At the r²SCAN+rVV10 level, a gain peak (mostly the O-H stretch of OH bonded to Si) in the infrared difference spectrum (after less before, reacting groups only, field normal to the surface, 20 cm-1 line width) of the step H2O(g) → OH* + H* (at the two atoms of one dimer (bare Si and bare Si)) on bare Si(001)-2×1 (cell area 2.4 nm²) (remark: the product may have lower forms) shows a harmonic wavenumber of 3795 cm-1.